Task: estimate the r2SCAN+rVV10 result for perovskite CaTiO3 with 1 Ba for Ca and 1 Hf for Ti in 8 formula units (one quasi-random cell, stress-free, space group P1) (remark: not checked against measurements).
Answer: effective coordination number (ECN) of barium 11.6, maximum barium offset with respect to its site in the ideal structure 0.07 Å, mean bond distance around Ti 1.937 Å, shortest nearest-neighbour bond length at Ti sites 1.812 Å, effective coordination number (ECN) of titanium 5.4 and maximum titanium offset with respect to its site in the ideal structure 0.21 Å